Computed values

DFT (r2SCAN) run on AcMnOTe2 in C2/m, no. 12, neutral Ar interstitial, calculated in a cell of 30 atoms (remark: not the ground state) finished: density of states within about 0.4 eV of the Fermi energy = 0.211 states/eV per atom, spin polarization P close to the Fermi level = 49.18 %, net spin magnetization integrated over the cell = 24.62 Bohr magnetons, largest local magnetic moment (spin contribution) = 4.098 Bohr magnetons
DFT (r2SCAN) run on EuLaI4 in C2/c, no. 15 (remark: doubtful) finished: density of states within about 0.4 eV of the Fermi energy = 0.356 states/eV per atom